Calculated properties

Ge-Ce co-doped m-Hf0.5Zr0.5O2 (P21/c), 6.25 cat% Ge and 6.25 cat% Ce, stress-free, one quasi-random Hf14Zr14Ge2Ce2O64 cell by HSE06 on r2SCAN+rVV10 geometries (remark: not checked against measurements) -> calculated band-gap energy (counting any defect levels) 4.26 eV
wurtzite Al0.67Sc0.33N alloyed with Zn and Ti at 2.08% and 2.08% of the cation sites, respectively, stress-free, one quasi-random Al30Sc16TiZnN48 cell by HSE06 on r2SCAN+rVV10 geometries (remark: this method missed its lab check) -> calculated band-gap energy (counting any defect levels) 4.04 eV
wurtzite GaN alloyed with Ca and Ge at 25% and 25% of the cation sites, respectively, stress-free, one quasi-random Ga24Ca12Ge12N48 cell, lowest unconstrained path found for polarization reversal in 48 formula units by HSE06 on r2SCAN+rVV10 geometries -> calculated band-gap energy (at the transition state) 1.85 eV
wurtzite BeO with Zn on 50% of the cation sites, stress-free, one quasi-random Be24Zn24O48 cell, uniform polarization reversal through the layered hexagonal structure by HSE06 on r2SCAN+rVV10 geometries -> calculated band-gap energy (at the transition state) 4.14 eV
m-phase ZrO2 (P21/c), Sr dopant at 3.12% of cation sites, O vacancies at 1.56% (charge-compensating) and 3.12% (uncompensated) of O sites, stress-free, one quasi-random Zr31SrO61 cell by r2SCAN+rVV10 (remark: not checked against measurements) -> calculated band-gap energy (counting any defect levels) 0.93 eV
Pbca-phase ZrO2:Ca (Ca on 3.12% of cation sites) with compensating vacancies on 1.56% and further uncompensated vacancies on 3.12% of O sites, stress-free, one quasi-random Zr31CaO61 cell by HSE06 on r2SCAN+rVV10 geometries (remark: not checked against measurements) -> calculated band-gap energy (counting any defect levels) 2.20 eV
Zn-Mo co-doped h-BN-like AlN (25% Zn, 8.33% Mo of cation sites), constrained to be planar, stress-free, one quasi-random Al32Zn12Mo4N48 cell by LDA (remark: the same calculation in HSE06 missed its lab check; an electronic state is unsure; a structure has almost no gap, so the k-mesh may be too coarse) -> calculated band-gap energy (counting any defect levels) 0.00 eV
Ca/Hf co-doped SrTiO3 perovskite (6 Ca replacing Sr and 6 Hf replacing Ti per 8 f.u.), one quasi-random cell, stress-free, space group P1 by HSE06 on r2SCAN+rVV10 geometries (remark: not checked against measurements) -> calculated band-gap energy 4.83 eV
Sr/Hf co-doped CaTiO3 perovskite (6 Sr replacing Ca and 6 Hf replacing Ti per 8 f.u.), one quasi-random cell, stress-free, space group P1 by HSE06 on r2SCAN+rVV10 geometries (remark: not checked against measurements) -> calculated band-gap energy 4.70 eV
neodymium-doped ZrO2, monoclinic P21/c polymorph, 6.25% cation-site substitution, 1.56% of O sites vacant as compensation, clamped to the polar phase's (001) plane at -2% biaxial strain, in its own lowest orientation, one quasi-random Zr30Nd2O63 cell by HSE06 on r2SCAN+rVV10 geometries (remark: not checked against measurements; 4f levels left out) -> calculated band-gap energy (counting any defect levels) 5.03 eV
Pb-alloyed CaTiO3 perovskite with 6 Pb on the Ca sublattice per 8 formula units, one quasi-random cell, stress-free, space group Pmm2 by DD-PBE0 on r2SCAN+rVV10 geometries (remark: not checked against measurements; functionals give different forms of the perovskite cell) -> calculated band-gap energy 3.21 eV
vacancy-compensated Ce-doped rocksalt Zn0.67Mg0.33O (Ce on 4.17% and vacancies on 4.17% of all cation sites), stress-free, one quasi-random Zn28Mg16Ce2O48 cell by LDA (remark: the same calculation in HSE06 missed its lab check) -> calculated band-gap energy (counting any defect levels) 1.33 eV
antipolar Pbca-Hf0.25Zr0.75O2 with 6.25% of the host cations replaced by aluminum and 1.56% of the oxygen sites left vacant to compensate, stress-free, one quasi-random Zr23Hf7Al2O63 cell by HSE06 on r2SCAN+rVV10 geometries (remark: not checked against measurements) -> calculated band-gap energy (counting any defect levels) 5.31 eV
monoclinic (P21/c) HfO2 with Ba on 6.25% of the cation sites and compensating vacancies on 3.12% of the O sites, clamped to the polar phase's (001) plane at -2% biaxial strain, in its own lowest orientation, one quasi-random Hf30Ba2O62 cell by HSE06 on r2SCAN+rVV10 geometries (remark: not checked against measurements; the monoclinic phase is strongly distorted) -> calculated band-gap energy (counting any defect levels) 5.44 eV
wurtzite AlN with Mg on 8.33% of the cation sites and Si on 8.33% of the cation sites, (0001) film at 0% biaxial strain, one quasi-random Al40Mg4Si4N48 cell, uniform polarization reversal through the layered hexagonal structure by HSE06 on r2SCAN+rVV10 geometries -> calculated band-gap energy (at the transition state) 4.57 eV
a bilayer of GaSe-type In2SeTe (Se-In-In-Te from the bottom) in AbbA BaaB stacking, sites lettered from the bottom, anions in capitals by HSE06 on r2SCAN+rVV10 geometries (remark: not checked against measurements) -> calculated band-gap energy 1.54 eV
polar orthorhombic (Pca21) ZrO2 with Zn on 6.25% of the cation sites and Mo on 6.25% of the cation sites, stress-free, one quasi-random Zr28Zn2Mo2O64 cell by HSE06 (remark: not checked against measurements) -> calculated band-gap energy (counting any defect levels) 3.47 eV
HfO2 (polar orthorhombic Pca2₁) doped with Nd on 6.25% of the cation sublattice and charge-balanced by vacancies on 1.56% of O sites, (001) film at -2% biaxial strain, one quasi-random Hf30Nd2O63 cell, uniform polarization reversal through the tetragonal structure by HSE06 on r2SCAN+rVV10 geometries (remark: the tetragonal structure is distorted; 4f levels left out) -> calculated band-gap energy (at the transition state) 5.78 eV
w-ZnO with 2.08% Sn and 2.08% compensating vacancies on the cation sublattice, stress-free, one quasi-random Zn46SnO48 cell by HSE06 (remark: this method missed its lab check) -> calculated band-gap energy (counting any defect levels) 2.13 eV
polar orthorhombic (Pca21) HfO2 with Ti on 6.25% of the cation sites, (111) film at -2% biaxial strain, one quasi-random Hf30Ti2O64 cell, uniform polarization reversal with oxygen crossing the cation planes, through Pbcm by HSE06 on r2SCAN+rVV10 geometries -> calculated band-gap energy (at the transition state) 4.79 eV
a parallel bilayer of GaSe-type InS on ZrSe2 in AbC BccB stacking, sites lettered from the bottom, anions in capitals, strained to a common lattice by rev-vdW-DF2 with spin-orbit coupling (remark: not checked against measurements) -> calculated band-gap energy 0.42 eV
layered hexagonal (held flat) AlN with Zn on 16.7% of the cation sites and Zr on 16.7% of the cation sites, clamped to the wurtzite phase's (0001) plane at +3% biaxial strain, one quasi-random Al32Zn8Zr8N48 cell by HSE06 on r2SCAN+rVV10 geometries (remark: this method missed its lab check) -> calculated band-gap energy (counting any defect levels) 1.65 eV
polar orthorhombic (Pca21) Hf0.5Zr0.5O2 with La on 12.5% of the cation sites and compensating vacancies on 3.12% of the O sites, clamped to the polar phase's (111) plane at +2% biaxial strain, in its own lowest orientation, one quasi-random Hf14Zr14La4O62 cell by HSE06 on r2SCAN+rVV10 geometries (remark: not checked against measurements; the best-oriented polar phase is strongly distorted) -> calculated band-gap energy (counting any defect levels) 5.43 eV
non-polar orthorhombic Hf0.5Zr0.5O2 (space group Pbcn), clamped to the polar phase's (101) plane at +3% biaxial strain, in its own lowest orientation, one quasi-random Hf16Zr16O64 cell by HSE06 on r2SCAN+rVV10 geometries (remark: not checked against measurements) -> calculated band-gap energy 6.32 eV